{"compound": "amorphous Al2O3 surface bearing 7.2 OH groups per nm²", "system": "(cyclopentadienyl)trimethoxohafnium adsorbed, A = 1.11 nm² per cell", "method": "r²SCAN+rVV10", "remark": "one patch of a glass that a learned potential made; the slab has a lower form", "nearest-neighbour distance from the molecule's Hf to surface O [angstrom]": 2.10, "nearest-neighbour distance from the molecule's O to surface Al [angstrom]": 1.89, "nearest-neighbour distance from the molecule's O to surface H [angstrom]": 1.66, "largest Hf-O bond stretch on adsorption [%]": 11, "net molecular charge in the adsorbed state (Bader partitioning) [e]": -0.06}
{"compound": "amorphous MoO3 with 4.1 OH per nm² (a model of molybdenum's native oxide)", "system": "tetrakis(dimethylamido)hafnium adsorbed on a full inhibitor layer of ethanol (bound by EtOH + OH* → C2H5O* + H2O; 3.4 per nm²), 1.46 nm² cell", "method": "r²SCAN+rVV10", "remark": "one patch of a glass that a learned potential made", "nearest-neighbour distance from the molecule's Hf to surface O [angstrom]": 2.19, "nearest-neighbour distance from the molecule's N to surface Mo [angstrom]": 2.12, "shortest Hf–O distance between the molecule and an inhibitor (Hf in the molecule, O in the inhibitor) [angstrom]": 2.14, "height of the precursor Hf atom above the topmost heavy atom of the undisturbed layer [angstrom]": -0.7, "net molecular charge in the adsorbed state (Bader partitioning) [e]": 1.15}
{"compound": "amorphous TiO2 with 4.1 OH per nm²", "system": "dichlorobis(cyclopentadienyl)hafnium adsorbed, 1.46 nm² cell", "method": "r²SCAN+rVV10", "remark": "one patch of a glass that a learned potential made", "nearest-neighbour distance from the molecule's Hf to surface O [angstrom]": 2.14, "nearest-neighbour distance from the molecule's Cl to surface Ti [angstrom]": 2.54, "nearest-neighbour distance from the molecule's Cl to surface H [angstrom]": 2.23, "largest Hf-Cl bond stretch on adsorption [%]": 13, "net molecular charge in the adsorbed state (Bader partitioning) [e]": 0.08}
{"compound": "amorphous Ta2O5 surface bearing 4.7 OH groups per nm²", "system": "HfI4 adsorbed, A = 1.27 nm² per cell", "method": "r²SCAN+rVV10", "remark": "includes a surface proton's move; one patch of a glass that a learned potential made; the slab has a lower form", "nearest-neighbour distance from the molecule's Hf to surface O [angstrom]": 1.88, "largest Hf-I bond stretch on adsorption [%]": 11, "net molecular charge in the adsorbed state (Bader partitioning) [e]": -0.12}
{"compound": "Cu2O(100) with 5.6 bridging OH/nm² (model of native copper oxide)", "system": "HfI4 adsorbed, A = 1.43 nm² per cell", "method": "r²SCAN+rVV10", "remark": "includes a rearrangement of the surface", "nearest-neighbour distance from the molecule's Hf to surface O [angstrom]": 1.92, "nearest-neighbour distance from the molecule's I to surface Cu [angstrom]": 2.54, "largest Hf-I bond stretch on adsorption [%]": 13, "net molecular charge in the adsorbed state (Bader partitioning) [e]": 0.04}
{"compound": "Ru(0001), with a quarter layer of O in hcp hollows (2×2)", "system": "tetrakis(ethylmethylamido)hafnium adsorbed, 1.01 nm² cell", "method": "r²SCAN+rVV10", "remark": "crowded by its periodic images", "nearest-neighbour distance from the molecule's Hf to surface O [angstrom]": 2.14, "nearest-neighbour distance from the molecule's Hf to surface Ru [angstrom]": 2.90, "nearest-neighbour distance from the molecule's N to surface Ru [angstrom]": 2.29, "largest Hf-N bond stretch on adsorption [%]": 18, "net molecular charge in the adsorbed state (Bader partitioning) [e]": 0.32}
{"compound": "amorphous SiO2 surface bearing 4.1 OH groups per nm²", "system": "(cyclopentadienyl)tris(dimethylamido)hafnium adsorbed on a full inhibitor layer of 1,3-dimethylimidazol-2-ylidene (bound by IMe + H* → C5H9N2*; 0.7 per nm²), A = 1.45 nm² per cell", "method": "r²SCAN+rVV10", "remark": "one patch of a glass that a learned potential made; the slab has a lower form", "nearest-neighbour distance from the molecule's Hf to surface O [angstrom]": 2.39, "height of the precursor Hf atom above the topmost heavy atom of the undisturbed layer [angstrom]": 1.0, "net molecular charge in the adsorbed state (Bader partitioning) [e]": -0.02}
{"compound": "TiN(111) surface with a full O monolayer at bulk-continuation N sites, one in three O present as O-H", "system": "HfCl4 adsorbed, A = 0.93 nm² per cell", "method": "r²SCAN+rVV10", "remark": "includes a surface proton's move", "nearest-neighbour distance from the molecule's Hf to surface O [angstrom]": 2.01, "nearest-neighbour distance from the molecule's Cl to surface H [angstrom]": 1.93, "largest Hf-Cl bond stretch on adsorption [%]": 6, "net molecular charge in the adsorbed state (Bader partitioning) [e]": -0.05}